Rb2NaTlF6 (Fm-3m): calculated and measured properties

Lattice constant a. Calculations give 8.795 Å with r2SCAN meta-GGA. Experiment gives 8.793 Å (cubic elpasolite).